[r2SCAN+rVV10] γ-InSe (R3m), As on Se's site, on the 3a site with 3 In neighbours at a mean 2.65 Å: distance from the As atom to its nearest neighbour, In (charge 0) = 2.59 Å, displacement of the As atom from the lattice site (charge 0) = 0.17 Å